Calculated properties

reaction Ru(EtCp)(dmpd)* → Ru(CH3C(CH)CHC(CH2)CH3)(EtCp)* + H* on Ru(0001) precovered with 0.6 (EtCp) per nm², 1.59 nm² cell, dmpd: 2,4-dimethylpentadienyl by harmonic transition-state theory on rev-vdW-DF2 (remark: this method missed its lab check on clean surfaces' barriers; any barrier to entering the layer is left out; may be too fast, as any rise to the separated fragments isn't counted) → log10 of the probability of reaction per impinging gas molecule at 300 °C, provided the layer does not block it 0.0
reaction Mo(N(CH3)2)4* → Mo(CH3NCH2)(N(CH3)2)3* + H* on Mo(110) precovered with 11.4 H per nm², cell cross-section 1.75 nm^2 by harmonic transition-state theory on RPBE//rev-vdW-DF2 (remark: may be too fast, as any rise to the separated fragments isn't counted) → log10 of the probability of reaction per impinging gas molecule at 300 °C, provided the layer does not block it -22.2